Computed values

As4CaNiPdSr (No. 1) was studied in HSE06 (remark: doubtful: it includes the strain energy of another functional's geometry), where its energy of mixing from Sr2PdNiAs4 and Ca2PdNiAs4 in the Amm2 structure equals 4.558 meV/atom.
Sr3CaPd2Ni2As8 (Cm) was studied in LDA (remark: doubtful: it includes the strain energy of another functional's geometry), where its energy of mixing from Sr2PdNiAs4 and Ca2PdNiAs4 in the Amm2 structure equals 6.685 meV/atom.